DFT results

r²SCAN+rVV10 run on LiLa2FeO6 (R-3, no. 148), -1% (11-20) biaxial strain (remark: not the ground state; doubtful) finished: hole mass (harmonic mean over directions) = 1.347 m_e
r²SCAN+D3(BJ) run on C7H5Br2NO2 (P-1, no. 2), uniaxial [001] strain of -1.5% finished: hole mass (harmonic mean over directions) = 2.809 m_e
TM run on Cs3SF (Pm-3m) finished: hole mass (harmonic mean over directions) = 0.866 m_e, median energy of the optical transitions = 5.927 eV
PBEsol run on Sr2TaNO3 (Immm, no. 71), under 6 GPa finished: hole mass (harmonic mean over directions) = 0.322 m_e
r²SCAN run on Cd3Sn2Se3TeS (Cm, no. 8) finished: hole mass (harmonic mean over directions) = 1.355 m_e
PBEsol run on GaSiO3 (P-31m), +2.25% shear strain between [1-100] and [0001] finished: hole mass (harmonic mean over directions) = 0.575 m_e, energy relative to the unstrained cell = 0.757 meV/atom, shear stress = 0.939 GPa
r²SCAN run on Sc3InN4 (C2/c), +3% biaxial strain in the (001) plane finished: hole mass (harmonic mean over directions) = 0.516 m_e, mean in-plane stress, positive in tension = 12.68 GPa
r²SCAN+D3(BJ) run on SeO2 (P2_12_12_1, no. 19), [100]–[001] shear strain: +1.2% (remark: doubtful) finished: hole mass (harmonic mean over directions) = 4.866 m_e